Simulation summary

Formula & Space group & Theory & Result \\
\hline
rhombohedral PbFeO$_3$ & R-3 & r2SCAN+U & net magnetization 0.74 T; spin polarization ratio at the Fermi level -69 % \\
tetragonal CaScBi & I4/mmm & r2SCAN+rVV10 & mean Bader charge on calcium atoms 1.35 e; mean Bader charge on scandium atoms 0.75 e; mean Bader charge on bismuth atoms -2.09 e \\
tetragonal Co$_3$RuIr$_{12}$ & P4/mmm & r2SCAN meta-GGA & number of electrons in occupied 3d states per Co atom 7.6; mean energy of the filled cobalt 3d states measured from the Fermi level -2.86 eV; number of electrons in occupied 4d states per Ru atom 7.2; mean energy of the filled ruthenium 4d states measured from the Fermi level -3.56 eV; number of electrons in occupied 5d states per Ir atom 7.9; mean energy of the filled iridium 5d states measured from the Fermi level -3.74 eV \\
Ni2AsSe2 & P63/mmc & r2SCAN+rVV10 & Ni 3d partial density of states at the Fermi level per eV per Ni atom 0.46; As 4s partial density of states at the Fermi level per eV per As atom 0.034; As 4p partial density of states at the Fermi level per eV per As atom 0.15; Se 4p partial density of states at the Fermi level per eV per Se atom 0.48 \\
monoclinic Sr$_3$Ca$_2$Bi$_4$ & P2$_1$/c & r2SCAN+rVV10 shifted to the HSE06 gap & RI (589 nm, ⊥ bc plane) 4.05; n (E ∥ c, λ = 589 nm) 4.22; b-axis refractive index at 589 nm 4.35 \\
monoclinic MgAg$_2$Au$_8$ & C2/m & r2SCAN meta-GGA & reflectivity for light of wavelength 450 nm 42 %; reflectivity for light of wavelength 550 nm 81 %; reflectivity for light of wavelength 633 nm 88 %; reflectivity for light of wavelength 650 nm 89 % \\
tetragonal La$_2$PdN$_2$ & I4/mmm & r2SCAN shifted to the HSE06 gap & n$_o$(589 nm) 3.36; n (E ∥ c, λ = 589 nm) 3.29 \\
monoclinic NaAuSe$_2$ & P2$_1$/c & r2SCAN + SOC & VB spin splitting 0.00 meV; linear-in-k valence-band spin-splitting parameter 0.00 eV Å; CB spin splitting 0.00 meV; conduction-band spin-splitting constant α 0.00 eV Å \\
monoclinic BaHgMnBr$_4$ & P2$_1$/m & r2SCAN+U+rVV10 & total magnetic moment per atom 0.00 Bohr magnetons per atom \\
trigonal In$_2$SeS$_2$ & P-3m1 & r2SCAN+rVV10 & distance between the nearest indium and sulfur atoms 2.53 angstrom; distance between the nearest indium and selenium atoms 2.91 angstrom \\
tetragonal CaRh$_2$Ga$_2$ & I4/mmm & r2SCAN meta-GGA & Ca 3d partial density of states at the Fermi level per eV per Ca atom 0.13; Rh 4d partial density of states at the Fermi level per eV per Rh atom 0.19; Ga 4s partial density of states at the Fermi level per eV per Ga atom 0.027; Ga 4p partial density of states at the Fermi level per eV per Ga atom 0.29 \\
Re2PCl13 & P21/m & HSE06 hybrid DFT & computed lowest direct bandgap 2.79 eV \\
orthorhombic V$_{11}$Ga & Immm & r2SCAN meta-GGA & formation energy from the elements -0.09 eV/atom \\
tetragonal CsCaICl$_2$ & P4/mmm & r2SCAN shifted to the HSE06 gap + SOC & absorption threshold for vertical transitions at α = 1 μm⁻¹ 5.77 eV; computed blueshift of the absorption onset from the bandgap 0.13 eV; absorption threshold for vertical transitions at α = 10 μm⁻¹ 6.17 eV; direct-transition absorption coefficient α(589 nm) 0.00 per μm; photovoltaic efficiency limit of a 0.5 μm film from direct optical transitions 0.0 % \\
monoclinic CsTb$_5$S$_8$ & C2/m & r2SCAN+rVV10 & electron DOS effective mass 0.93 m0; conduction-band effective DOS at 300 K 2.2e+19 cm⁻³; CB1–CB2 separation 0.39 eV; m$_h$ 1.5 m0; DOS effective mass m*$_{DOS}$ (holes) 2.3 m0; valence-band effective DOS at 300 K 8.6e+19 cm⁻³ \\
TlNpCl6 & P-31c & r2SCAN+rVV10 shifted to the HSE06 gap & computed blueshift of the absorption onset from the bandgap 0.24 eV; absorption threshold for vertical transitions at α = 10 μm⁻¹ 2.85 eV; direct-transition absorption coefficient α(589 nm) 0.10 per μm; photovoltaic efficiency limit of a 0.5 μm film from direct optical transitions 16.3 % \\